crystal & symmetry & method & remark & ΔHf [eV/atom] & expt. \\
\hline
hexagonal TlHf₂C & P6₃/mmc & HSE06 hybrid DFT & doubtful: it includes the strain energy of another functional's geometry & -0.74 & - \\
monoclinic WYN₃ & C2/c & rSCAN & doubtful: it includes the strain energy of another functional's geometry & -1.23 & - \\
ScAgTe2 & R3m & PET-OMAD-S+D3(BJ) (machine-learned potential) & - & -0.71 & - \\
monoclinic AcLi₃AsP & C2/m & r2SCAN meta-GGA & - & -1.14 & - \\
rhombohedral Al₂In₃N₄As & R3m & r²SCAN+SOC & doubtful: it includes the strain energy of another functional's geometry & -0.39 & - \\
tetragonal Pb₃Sn & I4̄2d & MS2 & - & 0.08 & - \\
monoclinic Al₂Tl₄Ca₃ & C2/m & GGA-PBEsol & - & -0.30 & - \\
hexagonal TiS₂ & P6₃mc & r2SCAN meta-GGA & doubtful: it includes the strain energy of another functional's geometry & -1.52 & TiS2 (A (low-temperature solid), P-3m1): formation enthalpy = -407.1 kJ/mol (298 K) \\